Compound & System & Method & Remark & log10 uptake rate ratio (bare Ge to SiO$_2$) at 250 °C & log10 uptake rate ratio (bare Ge to SiO$_2$) at 400 °C & log10 uptake rate ratio (bare Ge to SiO$_2$) at 550 °C \\
\hline
Ge(100) (bare, buckled dimers, p(2×2)) vs. SiO$_2$ (amorphous, 4.1 OH nm⁻²) & initial uptake of SnCl4 with no inhibitor, precursor partial pressure 10 Pa & transition-state theory on optB88-vdW//r²SCAN+rVV10 (no better than guessing on published processes) & r2SCAN+rVV10 missed its lab check on sticking probabilities; first steps on ideal surfaces, not a film's selectivity; one patch of a glass that a learned potential made; the slab has a lower form; this approach missed its lab check on selectivity; uptake on SiO2 may be too low; uptake on bare Ge may be too high & 4.2 & 4.3 & 4.2 \\